Calculated properties

harmonic transition-state theory on optB88-vdW//rev-vdW-DF2 gives the reaction Ru(dmbd)(CO)3* + O* → Ru(CO)3* + CH3C(CH2)C(CH2)(CH3)O* on Ru(0001) (dmbd: 2,3-dimethylbutadiene) (remark: the same calculation in rev-vdW-DF2 missed its lab check on barriers; a ligand is bound by another atom than usual; only an estimate, as no saddle converged) a log10 of the forward rate constant in s⁻¹ at 200 °C, per site at unit coverages of -10.7, a log10 of the forward rate constant in s⁻¹ at 300 °C, per site at unit coverages of -6.3 and a log10 of the forward rate constant in s⁻¹ at 400 °C, per site at unit coverages of -3.2.